DFT results

DFT (PBE) gives O3-type NaCoO$_{2}$ (remark: doubtful) a static dielectric constant of 11.0.

DFT (PBE) predicts that ordered Ba$_{0.5}$Sr$_{0.5}$F$_{2}$ (P4/mmm, #123) (+2% biaxial strain parallel to (100)) has a static dielectric constant of 9.4.